Within HSE06, triclinic MoTi₅ in P-1 is found to have a theoretical bandgap energy of 0.00 eV.

tetragonal IrZn₃ in I4/mmm (with the lattice vectors of Zn₃Al) was studied in PBEsol, where its theoretical bandgap energy equals 0.00 eV.

Within HSE06, cubic Cs₂H₆InNa in Fm-3m (under 3 GPa) is found to have a theoretical bandgap energy of 2.40 eV.

orthorhombic lanthanum aluminum oxide (LaAlO₃) in Imma was studied in HSE06, where its theoretical bandgap energy equals 5.22 eV. In experiments on LaAlO3 (perovskite), the band gap is 5.6 eV (d-state bandgap).

Within PBEsol, orthorhombic PdPt₅Si₃ in Amm2 is found to have a theoretical bandgap energy of 0.00 eV.

zinc-blende cadmium(II) sulfide (+2% strain along [110], no Poisson relaxation) was studied in r2SCAN, where its theoretical bandgap energy equals 1.45 eV. Experimentally, unstrained CdS (sphalerite, F-43m) has a band gap of 2.42 eV (298 K).

Within WC, Ti3AlC in Pm-3m is found to have a theoretical bandgap energy of 0.00 eV.

Within SCAN+rVV10, trigonal AsGa₃InN₃ in P3m1 (remark: doubtful: the cell isn't fully relaxed) is found to have a theoretical bandgap energy of 0.00 eV.